tetragonal CaPd2As2 (space group I4/mmm, No. 139) by SCAN (remark: doubtful: it includes the strain energy of another functional's geometry) → formation energy -0.82 eV per atom
monoclinic NbMoAs4 (space group C2/m, No. 12), (100) facet, 4.2 Å thick film by r2SCAN+rVV10 (remark: doubtful: it includes the strain energy of another functional's geometry) → surface energy 0.76 J/m²